| compound | symmetry | case | theory | result | measured |
|---|---|---|---|---|---|
| GaAl5P6 | P31m | - | r²SCAN | electronic contribution to the dielectric constant from r2SCAN 7.67 | - |
| Ba16SrV7I48 | P-1 | - | r2SCAN+U+rVV10 | compression modulus 21 GPa | - |
| BaZn3S4 | P2 | - | r²SCAN | net magnetic moment μ 0.00 μ_B/atom | - |
| Ga3F8 | C2/c | - | r2SCAN, harmonic | frequency of the lowest-lying optic mode at the Brillouin-zone centre (r²SCAN, imaginary taken as negative) 25 cm-1; highest Γ-point phonon frequency without LO-TO splitting (r2SCAN) 660 cm-1; lowest r2SCAN vibrational frequency among modes that double the unit cell (negative for an imaginary mode) 16 cm-1; r2SCAN most negative phonon frequency (0 if no imaginary modes) 0 cm-1; highest r2SCAN phonon frequency 661 cm-1; r2SCAN phonon frequency averaged over all modes 298 cm-1 | - |
| Ga7SiCN7 | R3m | - | HSE | calculated band gap 2.22 eV | - |
| clinopyroxene MgGeO3 | - | - | r²SCAN | formation energy per atom -2.35 eV atom⁻¹ | MgGeO3 (phase not stated): formation enthalpy -1208.3 kJ/mol (298 K) |
| La7NiThTa7O32 | P1 | - | r2SCANh | formation energy per atom -3.39 eV atom⁻¹ | - |
| K2NaSr2GaAs2Te2 | Ibam | - | r²SCAN | ρ 3.86 g cm⁻³; energy relative to competing phases 83 meV per atom; energy of cohesion 3.09 eV atom⁻¹ | - |
| Ba2GdO3F | P4/nmm | - | r²SCAN | net magnetic moment μ 0.00 μ_B/atom | - |
| ZnSnSbAs | Cc | - | r2SCAN+rVV10 | calculated band gap 0.18 eV | - |
| Nd3Y4Pt3 | P63mc | - | r²SCAN | compression modulus 58 GPa | - |
| Cu9O8(O2) | P21/c | (1 0 0) slab | r2SCAN+U+rVV10 | IP 8.25 eV | - |